## BaRuSbO6 (P312)
r²SCAN results
formation energy from the elements: -1.9 eV per atom

## Bi<sub>2</sub>Ba<sub>2</sub>O<sub>7</sub> (C2/m, No. 12)
MACE-MPA-0 (machine-learned potential) results
formation energy from the elements: -1.7 eV per atom